Calculated properties

The reaction SnCl2(g) + H* → SnHCl2* (insertion in a surface bond) at a surface Ge atom next to Si on (2×1) phase of H-capped Si(001) (lateral cell size 2.36 nm²) was studied in RPBE//r2SCAN+rVV10 (remark: not checked against measurements), where its energy barrier relative to the adsorbed reactants equals 1.31 eV, its energy of the activated complex with the isolated reactants taken as zero equals 1.58 eV, its barrier ΔE‡ to the back reaction equals 1.43 eV and its overall ΔE‡ (greatest rise from any state to any that follows it) equals 1.58 eV.
The reaction PH3(g) → PH2* + H* (dissociative adsorption) at two neighbouring rebonded atoms at a step's foot (bare Si and bare Si) on clean Si(001)-2×1 with rebonded SB steps (4.73 nm² cell) was studied in rev-vdW-DF2//r2SCAN+rVV10 (remark: r2SCAN+rVV10 missed its lab check on barriers; other bonds change too; the steps were kept buckled, though a level form with spins is lower in some methods), where its activation barrier relative to the adsorbed state equals 0.22 eV and its ΔE‡ measured from the infinitely separated reactants equals -0.95 eV.
The reaction O-MoCl4* + Si2H6 → O-MoHCl3* + SiH2(SiH3)Cl (ligand swap with a co-reactant; following O-H* + MoCl5 → O-MoCl4* + HCl; the grafted Mo is bonded to one O of the surface) on SiO2(101) surface (α-cristobalite) bearing 4.9 OH/nm² as single silanols (lateral cell area of 1.63 nm²) was studied in rev-vdW-DF2//r2SCAN+rVV10 (remark: not checked against measurements), where its activation barrier relative to the adsorbed state equals 0.68 eV, its ΔE‡ measured from the infinitely separated reactants equals 0.38 eV, its reverse barrier height with respect to the products in their adsorbed state equals 0.75 eV and its overall reaction barrier, maximum energy rise from any state to a subsequent state, including product desorption equals 0.68 eV.
The reaction InCp → In* + C5H5* (InCp = (cyclopentadienyl)indium) on a-Al2O3 with an OH site density of 7.2 sites/nm² (slab cell with a surface area of 1.11 nm²) was studied in r2SCAN+rVV10 (remark: this method missed its lab check on barriers; a higher saddle may lie on the way; one patch of a glass that a learned potential made; other bonds change too; the adsorbed molecule has a nearly broken bond; the slab has a lower form), where its activation energy from the adsorbed state equals 0.89 eV.
The etch step (*N)2(*NH)SiF + HF(g) + H2O(g) → (*N)2SiF2···*NH2 + H2O(g) (HF adding across the Si-N back bond (to *NH), with H2O as the proton's relay; biaxially strained by +4%) on (0001) face of beta-Si3N4 carrying 6.0 NH2 and 6.0 NH groups per square nanometer (1.62 nm² slab model) was studied in r2SCAN+rVV10 (remark: this method missed its lab check on barriers; the saddle covers only part of the step), where its activation barrier relative to the adsorbed reactants equals 1.12 eV, its transition-state energy minus the sum of the isolated reactant energies equals -0.11 eV, its energy barrier for the back reaction from the adsorbed product complex equals 0.63 eV and its effective barrier (largest energy rise from an earlier to a later state along the pathway, including desorption) equals 1.16 eV.
Within HSE06-D3(BJ)//r2SCAN+rVV10, the reaction benzaldehyde → benzaldehyde* (bound by its C and its O) on a-HfO2 with an OH site density of 6.7 sites/nm² (slab cell with a surface area of 1.19 nm²) (remark: r2SCAN+rVV10 missed its lab check on barriers; one patch of a glass that a learned potential made) is found to have an activation energy from the adsorbed state of 0.59 eV and a transition-state level, with the zero of energy at the separated reactants of -0.87 eV.